As measured, RbOH(H2O) (phase not stated) has a formation enthalpy of -178.98 kcal/mol (single crystal, 298 K). According to r2SCAN+D3, RbOH·H2O (Cm) has a ΔEf of -1.33 eV/atom.
According to r2SCAN+U, NiFe2F8 (C2/m) has a maximum local magnetic moment of 4.03 μ_B, a magnetisation μ0M of 0.68 T and an energy gain of the FM state over the most stable alternative spin configuration of -45 meV per magnetic atom.
According to PBE, antiperovskite BrLi3O (Pm-3m, #221) has a mass density of 3.06 g/cm³, an energy relative to competing phases of 38 meV per atom and a cohesive energy Ec of 3.56 eV/atom.
According to PBE, Gd3MoO6 (R-3, #148) has a maximum local magnetic moment of 6.72 μ_B and a magnetisation μ0M of 1.42 T.